{"compound": "fcc Cu Σ13 (510)[001] symmetric tilt grain boundary containing Ni", "system": "one solute atom per 0.98 nm²", "method": "RPBE", "remark": "the same calculation in r2SCAN missed its lab check", "segregation energy from a substitutional site in bulk Cu (negative if bound) (most stable site) [eV]": 0.00}